| Compound | Case | Theory | Remark | Result |
|---|---|---|---|---|
| unmodified iridium (111) | ordered monolayer of the phosphonic acid C11H26NO3P (R-PO(OH)2 → RPO3H* + ½ H2, R = 11-aminoundecyl), coverage 5.24 molecules nm⁻², 1 per surface cell | optB88-vdW on rev-vdW-DF2 geometries | this kind of calculation missed its lab check; such changes were mostly too negative; noisy by about 0.05 eV | WF shift vs. uncoated substrate -2.98 eV |
| bare AlN(10-10) | ordered monolayer of the thiol C12H10S (R-SH → RS* + H*, R = biphenyl-4-yl, H* on a surface anion), 3.24 molecules per nm², 1 per cell | r2SCAN+rVV10 on rev-vdW-DF2 geometries | this kind of calculation missed its lab check; such changes were mostly too negative | WF shift vs. uncoated substrate (flat-band vacuum-level step) -0.44 eV |
| bare (10-10)-oriented GaN surface | ordered monolayer of the amine C12H27N (R-NH2 → RNH2*, R = dodecyl), coverage 4.06 molecules nm⁻², 2 per surface cell | rev-vdW-DF2 | this kind of calculation missed its lab check; such changes were mostly too negative; protons moved, so the layer isn't quite the equation's product | WF shift vs. uncoated substrate (flat-band vacuum-level step) -1.83 eV |
| bare NiAl(110) | ordered monolayer of the thiol C10H5F17S (R-SH → RS* + ½ H2, R = 1H,1H,2H,2H-perfluorodecyl), 3.46 molecules per nm², 2 per cell | BEEF-vdW on rev-vdW-DF2 geometries | this kind of calculation missed its lab check; such changes were mostly too negative | WF shift vs. uncoated substrate 0.16 eV |
| bare rutile TiO2(110) | ordered monolayer of the amine C4H11N (R-NH2 → RNH2*, R = butyl), 2.61 molecules per nm², 1 per cell | rev-vdW-DF2 | this kind of calculation missed its lab check; sensitive to the slab's thickness; such changes were mostly too negative | WF shift vs. uncoated substrate (flat-band vacuum-level step) -1.98 eV |
| uncoated wurtzite-phase ZnO (10-10) | ordered monolayer of the sulfonic acid C4H10O3S (R-SO3H → RSO3* + H*, R = butyl, H* on a surface anion), coverage 2.39 molecules nm⁻², 2 per surface cell | r2SCAN+rVV10 on rev-vdW-DF2 geometries | this kind of calculation missed its lab check; such changes were mostly too negative | WF shift vs. uncoated substrate (flat-band vacuum-level step) 0.22 eV |
| unmodified rhodium (111) | ordered monolayer of the alkyne C14H26 (R-C≡CH → RCC* + ½ H2, R = dodecyl), coverage 4.6 molecules nm⁻², 2 per surface cell | r2SCAN+rVV10 on rev-vdW-DF2 geometries | this kind of calculation missed its lab check; such changes were mostly too negative | WF shift vs. uncoated substrate -1.41 eV |
| bare (100)-oriented TiN surface | ordered monolayer of the alkyne C8H6 (R-C≡CH → RCC* + ½ H2, R = phenyl), coverage 3.2 molecules nm⁻², 2 per surface cell | optB88-vdW on rev-vdW-DF2 geometries | this kind of calculation missed its lab check; such changes were mostly too negative; noisy by about 0.05 eV | WF shift vs. uncoated substrate 0.97 eV |
| theta-TaN(0001) terminated by Ta | ordered monolayer of the thiol C8H18S (R-SH → RS* + ½ H2, R = octyl), coverage 4.48 molecules nm⁻², 1 per surface cell | optB88-vdW on rev-vdW-DF2 geometries | this kind of calculation missed its lab check; such changes were mostly too negative; noisy by about 0.05 eV | WF shift vs. uncoated substrate -1.96 eV |
| unmodified copper (110) | ordered monolayer of the amine C10H6F17N (R-NH2 → RNH2*, R = 1H,1H,2H,2H-perfluorodecyl), coverage 3.19 molecules nm⁻², 2 per surface cell | optB88-vdW on rev-vdW-DF2 geometries | this kind of calculation missed its lab check; such changes were mostly too negative; noisy by about 0.05 eV; a thicker slab binds a little more weakly | WF shift vs. uncoated substrate -1.11 eV |
| unmodified silver (111) | ordered monolayer of the alkyne C10H18 (R-C≡CH → RCC* + ½ H2, R = octyl), coverage 3.97 molecules nm⁻², 2 per surface cell | BEEF-vdW on rev-vdW-DF2 geometries | this kind of calculation missed its lab check; such changes were mostly too negative | WF shift vs. uncoated substrate -1.20 eV |
| unmodified rhenium (0001) | ordered monolayer of the carboxylic acid C9H18O2 (R-COOH → RCOO* + ½ H2, R = octyl), coverage 4.36 molecules nm⁻², 2 per surface cell | BEEF-vdW on rev-vdW-DF2 geometries | this kind of calculation missed its lab check; such changes were mostly too negative | WF shift vs. uncoated substrate -1.68 eV |
| unmodified platinum (111) | ordered monolayer of the carboxylic acid C9H18O2 (R-COOH → RCOO* + ½ H2, R = octyl), coverage 5 molecules nm⁻², 1 per surface cell | optB88-vdW on rev-vdW-DF2 geometries | this kind of calculation missed its lab check; such changes were mostly too negative; noisy by about 0.05 eV | WF shift vs. uncoated substrate -2.14 eV |
| bare MgO(100) | ordered monolayer of the alcohol C10H5F17O (R-OH → RO* + H*, R = 1H,1H,2H,2H-perfluorodecyl, H* on a surface anion), 2.84 molecules per nm², 1 per cell | BEEF-vdW on rev-vdW-DF2 geometries | this kind of calculation missed its lab check; such changes were mostly too negative; protons moved, so the layer isn't quite the equation's product | WF shift vs. uncoated substrate (flat-band vacuum-level step) 0.11 eV |
| unmodified aluminum (111) | ordered monolayer of the phosphonic acid C4H11O3P (R-PO(OH)2 → RPO3H* + ½ H2, R = butyl), coverage 3.63 molecules nm⁻², 1 per surface cell | r2SCAN+rVV10 on rev-vdW-DF2 geometries | this kind of calculation missed its lab check; such changes were mostly too negative; a thicker slab binds a little more weakly | WF shift vs. uncoated substrate -1.81 eV |
| bare (100)-oriented TiC surface | ordered monolayer of the phosphonic acid C6H7O3P (R-PO(OH)2 → RPO3H* + ½ H2, R = phenyl), coverage 3.06 molecules nm⁻², 2 per surface cell | BEEF-vdW on rev-vdW-DF2 geometries | this kind of calculation missed its lab check; such changes were mostly too negative | WF shift vs. uncoated substrate -0.25 eV |
| bare Ga2O3(010) in its β phase | ordered monolayer of the phosphonic acid C8H19O3P (R-PO(OH)2 → RPO3H* + H*, R = octyl, H* on a surface anion), coverage 4.37 molecules nm⁻², 3 per surface cell | BEEF-vdW on rev-vdW-DF2 geometries | this kind of calculation missed its lab check; such changes were mostly too negative; protons moved, so the layer isn't quite the equation's product | WF shift vs. uncoated substrate (flat-band vacuum-level step) -1.06 eV |
| unmodified palladium (111) | ordered monolayer of the thiol C8H18S (R-SH → RS* + ½ H2, R = octyl), coverage 5.09 molecules nm⁻², 1 per surface cell | BEEF-vdW on rev-vdW-DF2 geometries | this kind of calculation missed its lab check; r2SCAN+rVV10's magnetism here may be an artefact; such changes were mostly too negative | WF shift vs. uncoated substrate -1.78 eV |
| bare tetragonal SrTiO3(001), TiO2-ended | ordered monolayer of the amine C18H39N (R-NH2 → RNH2*, R = octadecyl), coverage 3.3 molecules nm⁻², 1 per surface cell | rev-vdW-DF2 | this kind of calculation missed its lab check; such changes were mostly too negative | WF shift vs. uncoated substrate (flat-band vacuum-level step) -2.09 eV |
| bare CoSi2(111), ending in a Si-Co-Si trilayer | ordered monolayer of the amine C12H27N (R-NH2 → RNH2*, R = dodecyl), 5.47 molecules per nm², 2 per cell | rev-vdW-DF2 | this kind of calculation missed its lab check; such changes were mostly too negative; not every molecule is bonded to the surface | WF shift vs. uncoated substrate -2.67 eV |
| bare (110)-oriented RuO2 surface | ordered monolayer of the amine C18H39N (R-NH2 → RNH2*, R = octadecyl), coverage 5.1 molecules nm⁻², 2 per surface cell | r2SCAN+rVV10 on rev-vdW-DF2 geometries | this kind of calculation missed its lab check; r2SCAN+rVV10's magnetism here may be an artefact; such changes were mostly too negative; without spin, though the layer may be magnetic | WF shift vs. uncoated substrate -2.23 eV |
| hydroxylated m-ZrO2(-111), 4.5 bridging OH groups per nm² | ordered monolayer of the silanetriol C6H8O3Si (O-H* + R-Si(OH)3 → O-Si(OH)2R* + H2O, R = phenyl), coverage 2.25 molecules nm⁻², 1 per surface cell | rev-vdW-DF2 | this kind of calculation missed its lab check; such changes were mostly too negative; the silanes aren't cross-linked; protons moved, so the layer isn't quite the equation's product; includes a rearrangement of the surface | WF shift vs. uncoated substrate (flat-band vacuum-level step) -0.62 eV |
| pristine (110) surface of rutile SnO2 | ordered monolayer of the carboxylic acid C8H8O2 (R-COOH → RCOO* + H*, R = benzyl, H* on a surface anion), coverage 4.66 molecules nm⁻², 2 per surface cell | r2SCAN+rVV10 on rev-vdW-DF2 geometries | this kind of calculation missed its lab check; sensitive to the slab's thickness; such changes were mostly too negative; not every molecule is bonded to the surface; protons moved, so the layer isn't quite the equation's product | WF shift vs. uncoated substrate (flat-band vacuum-level step) -1.96 eV |
| unmodified gold (111) | ordered monolayer of the sulfonic acid C10H5F17O3S (R-SO3H → RSO3* + ½ H2, R = 1H,1H,2H,2H-perfluorodecyl), coverage 2.29 molecules nm⁻², 1 per surface cell | r2SCAN+rVV10 on rev-vdW-DF2 geometries | this kind of calculation missed its lab check; such changes were mostly too negative; without the herringbone reconstruction | WF shift vs. uncoated substrate -0.39 eV |